Computed values

Crystal & Space group & Theory & Intensity reflection coefficient at 450 nm [%] & Intensity reflection coefficient at 550 nm [%] & Intensity reflection coefficient at 633 nm [%] & Intensity reflection coefficient at 650 nm [%] \\
\hline
titanium silicide Ti$_{3}$Si & #194 & r2SCAN & 53 & 58 & 57 & 56 \\
V$_{5}$GeSi$_{2}$ & #140 & r2SCAN & 49 & 52 & 54 & 54 \\